Computed values

[rev-vdW-DF2] clean Ir(111), ordered monolayer of the carboxylic acid C13H10O2 (R-COOH → RCOO* + ½ H2, R = biphenyl-4-yl), 3.93 molecules per nm², 2 per cell (remark: not checked against measurements): work function Φ of the uncoated substrate = 5.80 eV
[optB88-vdW on rev-vdW-DF2 geometries] bare RuAl(110), ordered monolayer of the carboxylic acid C19H38O2 (R-COOH → RCOO* + ½ H2, R = octadecyl), 3.99 molecules per nm², 1 per cell (remark: not checked against measurements; r2SCAN+rVV10's magnetism here may be an artefact; noisy by about 0.05 eV): work function Φ of the uncoated substrate = 4.91 eV
[BEEF-vdW on rev-vdW-DF2 geometries] bare Al(111), ordered monolayer of the carboxylic acid C19H38O2 (R-COOH → RCOO* + ½ H2, R = octadecyl), 4.84 molecules per nm², 1 per cell (remark: not checked against measurements): work function Φ of the uncoated substrate = 4.32 eV
[optB88-vdW on rev-vdW-DF2 geometries] bare Co(0001), ordered monolayer of the carboxylic acid C13H10O2 (R-COOH → RCOO* + ½ H2, R = biphenyl-4-yl), 3.81 molecules per nm², 2 per cell (remark: not checked against measurements; noisy by about 0.05 eV): work function Φ of the uncoated substrate = 5.23 eV
[rev-vdW-DF2] bare RuO2(110), ordered monolayer of the sulfonic acid C6H6O3S (R-SO3H → RSO3* + H*, R = phenyl, H* on a surface anion), 5.1 molecules per nm², 2 per cell (remark: not checked against measurements; r2SCAN+rVV10's magnetism here may be an artefact): work function Φ of the uncoated substrate = 5.68 eV
[optB88-vdW on rev-vdW-DF2 geometries] bare Ti(0001), ordered monolayer of the amine C6H7N (R-NH2 → RNH2*, R = phenyl), 4.49 molecules per nm², 2 per cell (remark: not checked against measurements; r2SCAN+rVV10's magnetism here may be an artefact; noisy by about 0.05 eV): work function Φ of the uncoated substrate = 4.58 eV